atomic S on the Rh(110) surface, 1.6 S atoms/nm², most stable site; rev-vdW-DF2 (remark: this method missed its lab check on pure metals); adsorption energy (S taken from gaseous H2S minus H2, negative if exothermic): -2.47 eV
the reaction Al(CH3)2Cl* → Al(CH3)2* + Cl* on Al-terminated γ-TiAl(110) precovered with 4.4 N(CH3)2 per nm², 1.37 nm² cell; harmonic transition-state theory on rev-vdW-DF2 (remark: this method missed its lab check on clean surfaces' barriers; the saddle has no imaginary mode on a rigid slab; the layer rearranges into a higher form than its reference, and a lower one may exist; may be too fast, as any rise to the separated fragments isn't counted); log10 of the forward rate constant in s⁻¹ (200 °C): 0.5; log10 of the forward rate constant in s⁻¹ (300 °C): 2.1; log10 of the forward rate constant in s⁻¹ (400 °C): 3.2; log10 of the reaction probability per collision from the gas (300 °C, if the layer doesn't block it): -10.8